DFT results

## SrPd4Te2(2 1 0) slab (P42/mnm)
r2SCAN results
workfunction: 3.7 eV

## B6P (R-3m), (0001) surface
r2SCAN+rVV10 results
remark: may be polar
surface energy: 3.4 J m-2

## BiGeTe3 (R-3), neutral germanium monovacancy
r2SCAN+rVV10 results
change in net magnetic moment per vacancy: 0.00 μB

## Zr3Co4Ge4(0 1 1) slab (Immm)
r2SCAN results
surface energy: 1.8 J m-2

## CaGa(0 1 0) slab (Cmcm)
r2SCAN results
r²SCAN adsorption energy E_ads of molecularly adsorbed NH3: -0.73 eV

## AcHf4N6 (Cmcm)
r2SCAN results
cell volume per atom: 13 Å³/atom

## Sr5Ti2N6 (P-1)
r2SCAN results
cell volume per atom: 18 Å³/atom

## NaErTi2O6 (Pmn21)
HSE06 results
remark: 4f levels left out
theoretical minimum direct band gap: 4.17 eV
theoretical band gap including spin-orbit coupling: 4.10 eV

## Cs2Mo3O10 (C2/c)
r2SCAN+U results
cell volume per atom: 20 Å³/atom

## half-Heusler MnIrSb
r2SCAN results
density ρ: 10.71 g/cc
signed distance to the hull of all other phases (positive above): 32 meV atom⁻¹
E_coh: 4.67 eV per atom
density of states at the Fermi level: 0.52 per eV per atom

## changchengite (BiIrS)
HSE06 results
theoretical minimum direct band gap: 1.76 eV
theoretical band gap including spin-orbit coupling: 1.21 eV

## MnAl2Ge (Cmcm)
r2SCAN results
bulk elastic modulus: 100 GPa

## Ge5Te6 (R-3m)
r2SCAN+rVV10 results
mean formation energy of a set of vacancies: 0.65 eV

## Ba4ZrTi3O12 (I4mm)
r2SCAN results
total magnetic moment per atom: 0.0 μB per atom

## Mg2Ge3O8 (P63mc)
r2SCAN+rVV10 results
bulk elastic modulus: 167 GPa

## BaTa2O6(10-11) slab (P-31m)
r2SCAN results
r²SCAN adsorption energy E_ads of molecularly adsorbed H2: -0.11 eV

## Ti4VO8(1 1 1) slab (P1)
r2SCAN+U+rVV10 results
surface energy: 1.1 J m-2

## AgAlTe2 (I-42d)
HSE06+D3 results
formation energy from the elements: -0.4 eV per atom

## ScSe2(1 0 0) slab (C2/m)
r2SCAN results
surface energy: 0.5 J m-2

## Tm2Ir2Cu (Immm)
r2SCAN results
bulk elastic modulus: 142 GPa

## Sr3Ga3N5 (P-1)
r2SCAN, at 300 K with vibrations results
V(300 K) from r2SCAN with phonon contributions: 15.50 Å³/atom

## Zr3NbN4 (Pm-3m)
r2SCAN results
theoretical E_gap: 0.0 eV

## HgCd2O3 (R-3m)
r2SCANh results
theoretical minimum direct band gap: 1.40 eV
density ρ: 8.75 g/cc
signed distance to the hull of all other phases (positive above): 8 meV atom⁻¹

## Ba15SrTe8O40 (P1)
r2SCANh results
cell volume per atom: 16 Å³/atom

## Sc10Ge3Sb3 (Amm2)
r2SCAN+rVV10 results
total magnetic moment per atom: 0.0 μB per atom

## LiRh3Zn4 (I4/mmm)
RPBE results
remark: −0.55 eV and −0.34 eV on other faces
H adsorption energy (RPBE): -0.35 eV

## Sc3Se2S2 (C2/m)
PBEsol results
density ρ: 4.16 g/cc
signed distance to the hull of all other phases (positive above): 0 meV atom⁻¹
density of states at the Fermi level: 0.28 per eV per atom

## hübnerite (MnWO4)
HSE06 (on a learned potential's structures, which DFT didn't relax again where its forces were small, with any size correction from that potential's own relaxations, and in HSE06's lattice) results
HSE06 migration barrier of interstitial Cu along the lowest-energy path: 0.211 eV

## Bi3InS6 (P21/m)
r2SCAN+rVV10 results
formation energy from the elements: -0.5 eV per atom

## KAg5Cd7(0 1 1) slab (Imm2)
r2SCAN results
E_ads of CO (r2SCAN): -0.42 eV

## Sr6SnO8 (Fm-3m)
r2SCAN results
formation energy from the elements: -2.8 eV per atom

## Na3MoN3 (Cc)
r2SCAN+rVV10 results
formation energy from the elements: -0.6 eV per atom